DFT results

Formula & Space group & System & Functional & Remark & Result \\
\hline
rhombohedral IrCo3Ni(11-20) surface & R3m, #160 & 5.1 Å slab & MACE-MPA-0 (machine-learned potential) & - & surface energy per unit area 2.40 J/m^2 \\
Ta8NiPt3 & P422 & - & PET-OMat-S (machine-learned potential) & - & B0 224 GPa \\
cubic Sb5Se8(001) surface & F-43m, #216 & 5.8 Å slab & MACE-MPA-0 (machine-learned potential) & - & surface energy per unit area 0.08 J/m^2 \\
hexagonal NbNi3(10-10) surface & P63/mmc, #194 & 8.8 Å slab & DFT-PBEsol & - & mean density of states in a window of roughly ±0.2 eV centred on EF 0.519 states/eV per atom \\
ZrCo2Zn & P4/mmm & Mg substituting for Zn, 1 in 8 & PET-OMAD-S (machine-learned potential) & - & energy of substitution 0.55 eV \\
MgCdZn4O6 & - & (100)-oriented slab, ~13 Å thick ({001} of the parent tetragonal lattice) & TASK & - & ionisation energy 5.18 eV \\
tetragonal Cu4CrSe4 & I-42m, #121 & - & vdW-DF-C09 & - & mean density of states in a window of roughly ±0.4 eV centred on EF 0.438 states/eV per atom; spin polarisation in the vicinity of the Fermi level 90.35 %; largest atomic spin magnetic moment 2.346 Bohr magnetons \\
cubic Tl2ReCl6(111) surface & Fm-3m, #225 & 5.6 Å slab & HISS & not the ground state & largest atomic spin magnetic moment 2.184 Bohr magnetons \\
IrCo2Al & P4/mmm & - & DFT-r2SCAN & - & mean density of states in a window of roughly ±0.2 eV centred on EF 1.114 states/eV per atom; ⟨vF⟩ 2.735 10⁵ m/s \\
Ni2Mn3O8 & C2/m & Fe substituting for Ni, 1 in 8 & DFT-PBEsol & doubtful: the moment doesn't fit the electron count, so bands are partly filled on this k-mesh & net spin magnetization integrated over the cell 17.78 Bohr magnetons; largest atomic spin magnetic moment 3.304 Bohr magnetons \\
CdZn2S2Te & P3m1 & (11-20) surface, 4.1 Å film & DFT-r2SCAN & - & ionisation energy 6.02 eV \\
HfTi4Mo3Si8 & Pmm2 & In substituting for Si (site 2 of 4), 1 in 16 & DFT-PBEsol & - & mean density of states in a window of roughly ±0.4 eV centred on EF 0.598 states/eV per atom \\
tetragonal HfTiNbPd & P4mm, #99 & - & DFT-PBEsol & - & cell volume per atom 17.2 A^3/atom \\
Ba2SrZn & - & (110)-oriented slab, ~8 Å thick, outermost Ba replaced by Rb & DFT-r2SCAN & - & mean density of states in a window of roughly ±0.2 eV centred on EF 0.836 states/eV per atom \\
Ag2CuAlSn & Fmm2 & - & rVV10 & - & ΔEf 0.13 eV/atom \\
Ba4CaAl5Sn & P-6m2 & Bi substituting for Sn, 1 in 4 & DFT-HSE06 & doubtful & energy of substitution -0.71 eV \\
orthorhombic Y3Cu2 & Cmmm, #65 & - & PET-OMAD-S (machine-learned potential) & - & ΔEf -0.18 eV/atom \\
HfTiSi & Pnma & (010) surface, 9.1 Å film & optB88-vdW & doubtful: it includes the strain energy of another functional's geometry & surface energy per unit area 2.28 J/m^2 \\
tetragonal ScPd5Ag2(100) surface & I4/mmm, #139 & 6.0 Å slab & DFT-r2SCAN & doubtful & mean density of states in a window of roughly ±0.2 eV centred on EF 0.422 states/eV per atom \\
orthorhombic Ca2MgSbBi & Cmc21, #36 & neutral Sb vacancy defect, 30-site supercell & DFT-r2SCAN & - & mean outward relaxation of the nearest neighbours around the defect -0.018 Å; largest displacement of a host atom 0.443 Å \\
orthorhombic NaCuZrTe3 & Pnma, #62 & - & HISS & - & calculated smallest valence-to-conduction band gap at the same k-point 0.921 eV \\
MgZn3O4 & Pmc21 & N substituting for O (site 1 of 4), 12.5% N & DD-RSH-CAM & - & net spin magnetization integrated over the cell 1 Bohr magnetons; largest atomic spin magnetic moment 0.805 Bohr magnetons \\
tetragonal FrLiZnPo2 & I-4m2, #119 & Sb on the Po site, on 1 of 10 sublattice sites & DFT-r2SCAN & - & calculated HOMO-LUMO gap 0.395 eV \\
CaWO4 & P2/c & Mg substituting for Ca, 1 in 4 & DFT-HSE06 & - & calculated max. energy gap near EF 5.016 eV; calculated HOMO-LUMO gap 5.016 eV \\
RbMgCrF6 & P312 & Ni substituting for Cr, 1 in 6 & DFT-r2SCAN & doubtful: the moment doesn't fit the electron count, so bands are partly filled on this k-mesh & net spin magnetization integrated over the cell 16.78 Bohr magnetons; largest atomic spin magnetic moment 2.504 Bohr magnetons \\
orthorhombic W4Re3MoSn4 & Amm2, #38 & - & DFT-r2SCAN & - & mean density of states in a window of roughly ±0.4 eV centred on EF 0.382 states/eV per atom; excess enthalpy over a mechanical mixture of I4/mmm WMoSn and I4/mmm WReSn -7.221 meV per atom \\
cubic Fe3Ga & Pm-3n, #223 & Cd on the Ga site, on 1 of 8 sublattice sites & DFT-PBEsol & - & mean density of states in a window of roughly ±0.4 eV centred on EF 0.743 states/eV per atom; spin polarisation in the vicinity of the Fermi level -11.29 %; net spin magnetization integrated over the cell 52.06 Bohr magnetons; largest atomic spin magnetic moment 2.280 Bohr magnetons \\
orthorhombic Li3Si & Immm, #71 & - & DFT-r2SCAN & - & cell volume per atom 14.4 A^3/atom \\
TiCu8 & I4/mmm & Ag substituting for Cu (next to 10 Cu and 2 Ti), 1 in 24 & r²SCAN-L & doubtful: it includes the strain energy of another functional's geometry & energy of substitution 0.54 eV \\
hexagonal Zr5Pb3Sb & P63/mcm, #193 & In on the Pb site, on 1 of 12 sublattice sites & r²SCAN+SOC & doubtful: it includes the strain energy of another functional's geometry & energy of substitution 0.04 eV \\
tetragonal SrRhPF & P4/nmm, #129 & Ga on the Rh site, on 1 of 8 sublattice sites & DFT (LDA) & doubtful: it includes the strain energy of another functional's geometry & energy of substitution 1.59 eV \\
monoclinic Hf2ZrTi3N6 & Cm, #8 & Bi on the Ti site (site 3 of 3), 11.1% Bi doping & r²SCAN+rVV10 & - & mean density of states in a window of roughly ±0.4 eV centred on EF 0.346 states/eV per atom \\